formula & system & method & remark & adsorption energy for molecular (undissociated) adsorption, negative if favourable [eV] \\
\hline
amorphous SiO2 with 4.1 OH per nm² & bis(ethylcyclopentadienyl)ruthenium adsorbed on a full inhibitor layer of methanesulfonic acid (bound by MeSO3H + OH* → CH3SO3* + H2O; 3.4 per nm²), 1.45 nm² cell & optB88-vdW//r2SCAN+rVV10 & not checked against measurements; one patch of a glass that a learned potential made; the slab has a lower form & -1.00 \\
amorphous Si3N4 with 4.3 NH2 and 4.3 NH per nm² & RuO4 adsorbed on a full inhibitor layer of pivalic acid (bound by tBuCOOH + NH2* → C5H9O2* + NH3; 3.4 per nm²), 1.16 nm² cell & rev-vdW-DF2//r2SCAN+rVV10 & not checked against measurements; its electronic state is in doubt; one patch of a glass that a learned potential made; the slab has a lower form & -0.30 \\
bare W(110) slab & bis(ethylcyclopentadienyl)ruthenium adsorbed on a full inhibitor layer of pyridine (bound by pyridine → C5H4N* + ½ H2; 4.7 per nm²), 1.48 nm² cell & rev-vdW-DF2//r2SCAN+rVV10 & not checked against measurements & -0.65 \\
bare Ru(0001) slab & tricarbonyl(2,3-dimethylbutadiene)ruthenium adsorbed on a full inhibitor layer of ethanol (bound by EtOH → C2H5O* + ½ H2; 5.7 per nm²), 1.57 nm² cell & optB88-vdW//r2SCAN+rVV10 & not checked against measurements & -0.60 \\